We ran r2SCAN on ZnGa2GeN4 (Pmn2_1, no. 31) and found that its formation energy is -0.5 eV/atom. When TaO(AsO4) (Pnma, no. 62) is calculated with r2SCAN, the formation energy is -2.2 eV/atom. We ran r²SCAN+U on AgMn6As7O24 (P2_1/m, no. 11) and found that its formation energy is -1.7 eV/atom. We ran r²SCAN+rVV10 on Tl2PbS2 (P-3m1, no. 164) and found that its formation energy is -0.5 eV/atom. We ran PBEsol on BaCaAg3 (Cmcm, no. 63) and found that its formation energy is -0.3 eV/atom. We ran r2SCAN on TaCu3 (Pmmn, no. 59) and found that its formation energy is 0.1 eV/atom. When NaCl-type ZrAs is calculated with r2SCAN, the formation energy is -1.3 eV/atom. We ran r2SCAN on CaAu2Al3 (C2/m) and found that its formation energy is -0.6 eV/atom. We ran r²SCAN+rVV10 on Ba6Mg23 (Fm-3m, no. 225) and found that its formation energy is -0.1 eV/atom. When Pr4Ni8H (Pmm2, no. 25) (spin-restricted) is calculated with r2SCAN, the formation energy is -0.2 eV/atom. We ran HSE06 on LiNiSbO4 (Imma, no. 74) and found that its formation energy is -1.7 eV/atom. When Y2MgCu2 (P4/mbm, no. 127) is calculated with r2SCAN, the formation energy is -0.2 eV/atom. We ran r2SCAN on Mo2AlGe3 (P1, no. 1) and found that its formation energy is -0.2 eV/atom. When Ti5VC3 (C2/m, no. 12) is calculated with r2SCAN, the formation energy is -0.7 eV/atom. We ran r²SCAN+rVV10 on Zn2Ta2O7 (C2/m, no. 12) and found that its formation energy is -2.5 eV/atom. When cubic Laves phase YCo2 is calculated with r2SCAN, the formation energy is -0.1 eV/atom.